DFT results

trigonal TiO₂ (P3₂21) (+0.8% uniaxial strain parallel to [1-100]) was studied in r2SCAN, where its lattice constant a equals 5.752 Å, its lattice constant c equals 6.261 Å, its density equals 2.230 g/cm³, its mean distance to the nearest neighbour equals 1.812 Å, its shortest distance from Ti to its first shell of neighbours equals 1.811 Å and its longest distance from Ti to its first shell of neighbours equals 1.813 Å. When unstrained TiO2 (tetragonal 4/mmm) is measured, the density is 4.25 g/cm³ (single crystal). Within PBEsol, tetragonal CaSc₂Sn₂ (P4mm) is found to have a lattice constant a of 4.946 Å, a lattice constant c of 6.953 Å, a density of 3.587 g/cm³, a mean distance to the nearest neighbour of 2.878 Å, a shortest distance from Sn to its first shell of neighbours of 2.789 Å and a longest distance from Sn to its first shell of neighbours of 3.062 Å.